| crystal | space group | system | theory | remark | surface energy [J/m²] |
|---|---|---|---|---|---|
| orthorhombic AlGa$_{4}$La (1 1 0) surface | Cmcm | d$_{slab}$ = 12.9 Å | SG4 | doubtful: it includes the strain energy of another functional's geometry | 0.88 |
| orthorhombic ordered In$_{0.5}$Ga$_{0.5}$N (0 1 0) surface | Pmc2$_{1}$ | d$_{slab}$ = 11.6 Å | LDA | doubtful: it includes the strain energy of another functional's geometry | 1.68 |